Simulation summary

| Compound | Symmetry | System | Method | Remark | Result |
|---|---|---|---|---|---|
| Ga$_5$AlP$_2$As$_4$ | Pmm2 | - | PBEsol | - | longitudinal wave velocity of the polycrystalline aggregate 5.388 km/s; isotropic aggregate V$_S$ 3.122 km/s; θ$_D$ from the mean sound velocity 369.2 K |
| Sn6H14O5 | C2 | at 3 GPa | optB88-vdW | - | calculated E$_{gap}$ 1.4 eV |
| C$_4$H$_4$N$_8$O$_2$ | P2$_1$/c | at 1.5 GPa | N12-SX | - | calculated E$_{gap}$ 3.3 eV |
| Pt2Ge3 | P63/mmc | on the lattice of Pt2Si3 | r²SCAN-L | - | DOS near E$_F$ (about ±0.2 eV) 0.324 states/eV per atom |
| Cd$_5$Be$_3$S$_7$Te | Cm | -2% uniaxial strain along [010] | r²SCAN0 | - | calculated minimum direct band gap 3.187 eV |
| Pb$_2$HfTiO$_6$ | Fm$\bar{3}$m | - | HISS | - | calculated E$_{gap}$ 4.2 eV |
| AgGe | P6/mmm | - | WC | doubtful: it includes the strain energy of another functional's geometry | E$_f$ 0.3 eV/atom |
| BaLaMn$_2$S$_5$ | P4/mmm | +1.5% biaxial strain in the (001) plane | LDA | - | half-trace of the in-plane stress tensor (compression negative) 2.594 GPa |